Calculated properties

We ran TPSS on H_{C} (next to 4 C) in SiC (#25) (1-in-16 doping, with +2.4% equibiaxial strain parallel to (010)) and found that its electronic density of states near the Fermi level (within about 0.4 eV) is 0.211 states/eV per atom. We ran rev-vdW-DF2 on CoNiSi4 (I41/amd) and found that its electronic density of states near the Fermi level (within about 0.4 eV) is 0.192 states/eV per atom. When a neutral Si vacancy in YRu2Si2 (I4/mmm) (25-atom cell) is calculated with rev-vdW-DF2, the electronic density of states near the Fermi level (within about 0.4 eV) is 0.659 states/eV per atom. We ran r²SCAN on Pd6Si2Ge (P-6) and found that its electronic density of states near the Fermi level (within about 0.4 eV) is 0.203 states/eV per atom. When WHfN2 (#187) is calculated with PBE, the electronic density of states near the Fermi level (within about 0.4 eV) is 0.292 states/eV per atom. We ran rVV10 on Au_{Pt} (site 1 of 2) in Pt2MoW (#25) (with 25% gold) and found that its electronic density of states near the Fermi level (within about 0.4 eV) is 0.655 states/eV per atom. When a neutral Te vacancy in Zr2S3Te (P3m1) (24-atom cell) is calculated with LDA, the electronic density of states near the Fermi level (within about 0.4 eV) is 0.465 states/eV per atom. We ran RPBE on CoNi2PdGe2Si2 (Pm) and found that its electronic density of states near the Fermi level (within about 0.4 eV) is 0.341 states/eV per atom. We ran PBE+D3(BJ) on a neutral H interstitial in Hf2ZrS5Te (P3m1) (36-atom cell) and found that its electronic density of states near the Fermi level (within about 0.4 eV) is 0.171 states/eV per atom. We ran r²SCAN on Nb2TaTiC4 (#99) and found that its electronic density of states near the Fermi level (within about 0.4 eV) is 0.320 states/eV per atom. When a sheet of MoReS4 (under +1.6% of biaxial strain in its plane) is calculated with r²SCAN, the electronic density of states near the Fermi level (within about 0.4 eV) is 0.424 states/eV per atom. We ran PBEsol on Pt2Mo (#71) and found that its electronic density of states near the Fermi level (within about 0.4 eV) is 0.586 states/eV per atom. When Al2Ti (#65) is calculated with LAK, the electronic density of states near the Fermi level (within about 0.4 eV) is 0.431 states/eV per atom. When Hf substituting for Ta (6-fold site) in Ta2VN3 (P-6) (16.7% Hf) is calculated with LDA, the electronic density of states near the Fermi level (within about 0.4 eV) is 0.174 states/eV per atom. We ran PBE on W substituting for Ta in TaTi3Si4 (Pmmm) (1 in 4) and found that its electronic density of states near the Fermi level (within about 0.4 eV) is 0.611 states/eV per atom. We ran optB88-vdW on W3TaSe8 (#25) (remark: doubtful) and found that its electronic density of states near the Fermi level (within about 0.4 eV) is 0.260 states/eV per atom.